DFT results

Crystal, Theory, Remark, Log10 of the tunnelling current at breakdown [A/cm²]
"1.15 µm of GeSi, doped to 1e15 cm⁻³", VASP (mBJ), an upper limit, -20
"20 µm of 3C-C, doped to 5e15 cm⁻³", Quantum ESPRESSO (PBE), an upper limit, -20